CaRhSi3 (calcium rhodium silicide) (space group No. 107), keeping the CaRhGe3 lattice by r²SCAN => basal-plane resistivity due to electron-phonon scattering at room temperature 55.99 μΩ·cm, phonon resistivity ρph parallel to c at room temperature 44.92 μΩ·cm, total EPC strength λ 0.927, electron mean free path (EMFP) at room temperature 3.708 nm
NaLaHfSnO6 (space group No. 146) by HSE06 => computed VBM–CBM gap 5.99 eV
Al-Sn compound Al6Sn5 (space group No. 167) by r²SCAN => volume per atom 25.2 Å³/atom
AgLaTe2 (silver lanthanum telluride) (space group No. 166) by RPA@r2SCAN => formation enthalpy -1.02 eV atom⁻¹
Cu2SiS3 (space group No. 36) by PBEsol => formation enthalpy -0.50 eV atom⁻¹
Pt5Pd (space group Cmmm), +1.5% shear strain between [001] and [100] by r²SCAN (remark: without LO-TO splitting) => ω_max(Γ) 200 1/cm
MgCu2SiS2Se2 (space group No. 5) by r2SCAN+D3(BJ) => CBM effective mass 0.22 m_e
HfMoCu (space group P4/nmm) by PBEsol => single-crystal elastic constant C33 285.4 GPa, single-crystal elastic constant C44 76.44 GPa, ν (Hill average) 0.308, polycrystalline longitudinal sound velocity 4.915 km/s, polycrystalline transverse sound velocity 2.589 km/s, Debye temperature (elastic) 343.5 K
NbMo (space group Fd-3m) by PET-OMAD-S (machine-learned potential) => volume per atom 16.3 Å³/atom
SrSnBr6 (strontium tin bromide) (space group No. 225) by LDA => single-crystal elastic constant C11 62.50 GPa, single-crystal elastic constant C12 3.91 GPa, single-crystal elastic constant C44 0.16 GPa
Cu2SiTeS2 (space group Cc) by HSE06 (remark: doubtful: the gap is so narrow that the bands may be inverted) => harmonic average of the effective mass of holes over crystal directions 0.764 m_e
Sn4STe3 (space group No. 166) by PET-OMAD-S (machine-learned potential) => volume per atom 28.9 Å³/atom
Fe-Ga compound FeGa (space group No. 221) by WC+SOC => net magnetization 0.36 μ_B/atom
Mg2ZnCd3Se6 (magnesium zinc cadmium selenide) (space group No. 1) by PBEsol => mean bond length at the Cd site for 4-fold coordination 2.631 Å
AlNiF6 (aluminum nickel fluoride) (space group No. 148) by PET-OMat-S (machine-learned potential) => volume per atom 11.5 Å³/atom
ScBiS2 (space group C2/c), -2.4% uniaxial strain along [010] by r²SCAN => near-Fermi-level density of states (DOS, window half-width ≈ 0.2 eV) 0.117 states/eV per atom, uniaxial stress σ (positive in tension) -1.730 GPa
Cs3RbCu2P2 (space group Pm), -1.2% biaxial strain in the (100) plane by PBEsol => lowest zone-centre optic mode frequency (negative when imaginary) 40.23 1/cm
Cd4S3Se (space group No. 139), +1% [100] uniaxial strain by PBEsol => near-Fermi-level density of states (DOS, window half-width ≈ 0.2 eV) 0.173 states/eV per atom, strain-induced change in total energy 0.655 meV/atom, uniaxial stress σ (positive in tension) 1.023 GPa
AlSiP (space group No. 156), (0001) in-plane biaxial strain of -3% by HSE06 => computed minimum direct energy gap 2.888 eV
La2NiP2 (lanthanum nickel phosphide) (space group No. 139) by r²SCAN => volume per atom 24.9 Å³/atom
Cs2Rb2Au2HCl (space group No. 10) by PET-OMat-S (machine-learned potential) => polycrystalline transverse sound velocity 1.113 km/s, Debye temperature (elastic) 106.0 K
Pt-Au compound PtAu (space group No. 129) by HISS (remark: doubtful: it includes the strain energy of another functional's geometry) => energy relative to the CuPt-type phase 5.78 meV/atom
PdCuO2 (palladium copper oxide) (space group No. 166) by r²SCAN => ρ 7.586 g cm⁻³, nearest-neighbor distance averaged over all atoms 1.959 Å, unit-cell edge length a 2.926 Å, lattice parameter c 17.88 Å, mean distance d_avg of the 6 nearest atoms from the Cu site 1.977 Å
Zr2MgIn (space group Cmmm) by PET-OMAD-S (machine-learned potential) => B0 84 GPa